First-principles data

Q: What does r2SCAN on HSE06 geometries give for antimony substituting for lanthanum (Sb_{La}) in hexagonal La2O3 (charge +1, spin 1/2, about C3v symmetry, nucleus: La with 7 O at 2.40 to 2.75 Å, 5.65 Å from the atom with the most spin, mean of 3 alike) (remark: this charge is never the stable one; the isotropic part lacks core polarization)?
A: The A_iso(¹³⁹La) is 13.0 MHz and the b(¹³⁹La) (A∥ = a_iso + 2b) is 1.93 MHz.